- tetragonal Ir2ZnB2 [I4/mmm, tetragonal]: r²SCAN modulus of rigidity 122 GPa, E-modulus 314 GPa